Simulation summary

* tetragonal Pr2Ti2O5S2 in I4/mmm: r2SCAN (remark: 4f moments left out) net magnetic moment μ 0.0 Bohr magnetons per atom
* VMn3 in Fm-3m: r2SCAN atomic volume 14 Å³ per atom
* K2PtBi2 in Cmcm: r2SCAN+rVV10 theoretical E_g 0.1 eV
* colquiriite-type LiCaCrF6: r2SCAN+U (remark: the magnetic order is undecided) largest site-resolved magnetic moment 2.41 μB, net magnetization 0.32 T, magnetic energy difference ΔE = E_other − E_FM (lowest-energy other order) 0.0 meV per magnetic atom
* Ni2PtO4 in Cmmm: r2SCAN+U largest site-resolved magnetic moment 1.69 μB, net magnetization 0.00 T, magnetic energy difference ΔE = E_other − E_FM (lowest-energy other order) -84.3 meV per magnetic atom
* Bi2TeO6 in R-3: HSE06 theoretical smallest direct gap 4.09 eV
* orthorhombic SrInI3 in Cmcm: r2SCAN+rVV10 heat of formation -1.4 eV/atom
* monoclinic CrGeO4 in C2/m: r2SCAN+U net magnetic moment μ 0.3 Bohr magnetons per atom
* YScO3 in C2/m: r2SCAN ρ 4.10 g/cm³, decomposition energy (negative if stable) 139 meV atom⁻¹, cohesive energy 7.06 eV/atom; vs measured: YScO3 (perovskite, Pnma): density = 4.931 g/cm³ (from unit-cell volume)
* tetragonal FeMoF6 in I4/m: r2SCAN magnetic polarization (J = μ_0M) from r2SCAN 0.19 T
* orthorhombic NaCu2TaSe4 in Ama2, spin-unpolarized: PBE heat of formation -0.6 eV/atom
* Fe2SnS4 in I4: r2SCAN heat of formation -0.5 eV/atom